Simulation summary

Crystal	Space group	System	Functional	Remark	Theoretical band gap [eV]	measured
tetragonal ordered Ba0.5Ca0.5SnO3	P4/mmm	-	HSE06@PBE	-	2.56	-
trigonal ordered TiTa1.5Nb1.5C2	P3m1	-0.5% uniaxial strain parallel to [0001]	DFT-PBEsol	-	0.00	-
cubic Co3O4	-	-0.75% biaxial strain parallel to (111)	DFT-PBEsol	not the ground state; doubtful: the gap is so narrow that the bands may be crossed or inverted	0.10	-
TiSnS4	P-3m1	-	PBEsol0	-	1.66	-
cubic KNbO3	Pm-3m	-	HSE03	-	2.51	-
cubic LuRu3C	Pm-3m	+2.4% biaxial strain parallel to (110)	r2SCAN+SOC	-	0.00	-
cubic ScHfFe4	F-43m	+3% biaxial strain parallel to (110)	DFT-PBE	-	0.00	-
cubic Fe5Pt3	Im-3m	-	AM05	-	0.00	-
tetragonal Ga2AlPAs2	I-4m2	-1.2% biaxial strain parallel to (100)	GW (G₀W₀@PBE)	-	1.81	-
rock salt AgCl	Fm-3m	+2.4% biaxial strain in (111), no Poisson relaxation	WC+SOC	-	0.65	unstrained AgCl (Fm-3m): band gap = 3.25 eV (0 K, indirect)
cubic ordered Si0.375Ge0.625	P-43m	-	DFT-HSE06	-	1.01	-
β-tridymite SiO2	P63/mmc	uniaxial [11-20] strain of +2.4%, laterally clamped	DFT-PBEsol	-	5.27	unstrained SiO2 (phase not stated): band gap = 9.0 eV (indirect)